DFT results

At the DFT (r2SCAN) level, ScHf2Zr [Imm2] shows a unscreened plasma energy of free electrons of 3.12 eV, a least unscreened plasma energy over polarisations of 2.57 eV, a lowest plasmon of 7.86 eV, a sunlight absorbed by an opaque piece of 42 %, a daylight through a 10 nm film of 18 % and a width of hyperbolic range of 0.00 eV.
At the DFT (r2SCAN) level, HoMoB₄ [Pbam] shows an electron density of states mass of 1.7 m_e, an effective density of conduction states at 300 K of 5.5e+19 per cm³, a distance to the next conduction band of 0.03 eV, a hole mass of 0.46 m_e, a hole density of states mass of 1.4 m_e and an effective density of valence states at 300 K of 4.3e+19 per cm³.
According to DFT (r2SCAN), Mg₃Zr [P4/nmm] has a permittivity at 633 nm (ε1) of -24 and a permittivity at 633 nm (ε2) of 21.
At the DFT (r2SCAN) level, CaZn11Ge [C2/m] shows a width of hyperbolic range of 0.00 eV and a mean interband ε2 from 800 to 2500 nm of 78.
According to DFT (r2SCAN), Sc₃FeCo₈ [R3m] has a volume of 13.1 Å³ per atom.
At the DFT (r2SCAN) level, V₇S₈ [C2] shows a resistivity times mean free path along worst axis of 97.4 ×10⁻¹⁶ Ω m².
According to DFT (r2SCAN), Fe₃Co₅ [P4/mmm] has an interband ε2 (0.5 eV) of 18, an interband ε2 (0.75 eV) of 14, an interband ε2 (1 eV) of 14, an interband ε2 (1.25 eV) of 10, an interband ε2 (1.5 eV) of 13 and an interband ε2 (2 eV) of 16.
According to r²SCAN+U, CsGaNpBr6 [P312] has a mean Bader charge (Cs) of 0.89 e, a mean Bader charge (Ga) of 0.71 e, a mean Bader charge (Np) of 2.17 e and a mean Bader charge (Br) of -0.63 e.
At the DFT (r2SCAN) level, Ag₃(SO₄)F [P4̄3m] shows a mean electron effective mass of 0.44 electron masses.
At the r²SCAN+rVV10 level, NbIBr₃Cl [P1̄] shows a mean Bader charge (Nb) of 2.11 e, a mean Bader charge (I) of -0.24 e, a mean Bader charge (Br) of -0.45 e and a mean Bader charge (Cl) of -0.52 e.
According to DFT (r2SCAN), Y₄Rh₂Ag [R3̄m] has an interband ε2 (3 eV) of 10 and an interband ε2 (5 eV) of 8.4.
According to DFT (r2SCAN), CaPdBi [Pnma] has a permittivity at 633 nm (ε1) of 6.7 and a permittivity at 633 nm (ε2) of 9.2.
At the DFT (r2SCAN) level, Cu2IrGa [F-43m] shows an interband ε2 (3 eV) of 9.2 and an interband ε2 (5 eV) of 7.4.
According to DFT (r2SCAN), BaAg₆Ga₂ [P4/mmm] has a field gradient Vzz (Ba) of 1.11 ×10²¹ V/m², a field gradient's asymmetry (Ba) of 0.00, a quadrupole coupling size (Ba) of 6.31 MHz, a highest NQR line (Ba) of 3.16 MHz, a field gradient Vzz (Ga) of 0.72 ×10²¹ V/m² and a field gradient's asymmetry (Ga) of 0.00.
According to DFT (r2SCAN), Zr₃Ru₅B₂ [P4/mbm] has a volume of 14.1 Å³ per atom.
According to DFT (r2SCAN), ScZrPd₂ [P4/mmm] has a plasma frequency of 5.39 eV, a rms Fermi velocity of 4.99 ×10⁵ m/s, a resistivity times mean free path of 9.09 ×10⁻¹⁶ Ω m², a lowest plasma frequency of 5.32 eV, a highest plasma frequency of 5.43 eV and a resistivity times mean free path along best axis of 8.72 ×10⁻¹⁶ Ω m².
At the DFT (r2SCAN) level, SrAl₂H₂ [P3̄m1] shows a quadrupole coupling size (Al) of 6.61 MHz, a highest NQR line (Al) of 1.98 MHz, a field gradient Vzz (H) of 0.61 ×10²¹ V/m², a field gradient's asymmetry (H) of 0.00, a quadrupole coupling size (H) of 0.042 MHz and a highest NQR line (H) of 0.032 MHz.
According to DFT (r2SCAN), LaAu₆Al₄ [P6̄m2] has a reflectance (450 nm) of 56 %, a reflectance (550 nm) of 60 %, a reflectance (633 nm) of 65 % and a reflectance (650 nm) of 65 %.
According to DFT (r2SCAN), Ir₂ZnGe [P4/mmm] has a states at the Fermi level per eV per atom of its element (Ir 5d) of 0.43, a states at the Fermi level per eV per atom of its element (Zn 3d) of 0.007, a states at the Fermi level per eV per atom of its element (Ge 4s) of 0.070 and a states at the Fermi level per eV per atom of its element (Ge 4p) of 0.15.
According to r²SCAN+rVV10, Ba2VSe4 [P21/m] has a field gradient Vzz (V) of -5.37 ×10²¹ V/m², a field gradient's asymmetry (V) of 0.96, a quadrupole coupling size (V) of 6.76 MHz and a highest NQR line (V) of 1.31 MHz.
According to r²SCAN+U, Ba2Mn3(SeO3)6 [P21/c] has an elastic constant (C11) of 103 GPa, an elastic constant (C12) of 45.5 GPa, an elastic constant (C13) of 31.7 GPa, an elastic constant (C22) of 113 GPa, an elastic constant (C23) of 33.0 GPa and an elastic constant (C33) of 46.1 GPa.
At the DFT (r2SCAN) level, LaRh2B2C [I4/mmm] shows a bulk modulus of 198 GPa.
According to hybrid DFT (HSE06), KNaNbCl₆ [P3̄1c] has a sizes of the largest moments within atomic spheres (Nb) of 0.64 μB.
According to DFT (r2SCAN), La₆Ir₃Te [P2₁/m] has an electrons per atom (filled shells, Te 5s) of 1.7, a band centre from the Fermi level (filled shells, Te 5s) of -11.83 eV, an electrons per atom (filled shells, Te 5p) of 4.5 and a band centre from the Fermi level (filled shells, Te 5p) of -3.53 eV.